First-principles data

Task: estimate the PBEsol result for ordered Ta0.75Nb0.25C (space group C2/m, no. 12) (uniaxial [010] strain of +1.6%).
Answer: N(E) within ~0.2 eV of E_F 0.337 states/eV per atom, strain energy 4.172 meV per atom and stress along the uniaxial loading direction (positive for tension) 8.043 GPa

Task: estimate the PBEsol result for Hf3TiW8 (space group R3m).
Answer: N(E) within ~0.4 eV of E_F 0.477 states/eV per atom

Task: estimate the SevenNet-0+D3(BJ) (machine-learned potential) result for AsSbSTe2 (space group R3m, no. 160).
Answer: C44 5.93 GPa, Voigt-Reuss-Hill Poisson ratio ν_VRH 0.424, isotropic aggregate V_P 2.813 km s⁻¹, polycrystalline shear wave velocity 1.020 km s⁻¹ and elastic Debye temperature θ_D 115.2 K

Q: What does PBE+D4 give for B4N3P (space group Imm2)?
A: The wavenumber of the lowest-lying optical phonon at the Brillouin zone centre (negative if imaginary) is -199.5 1/cm.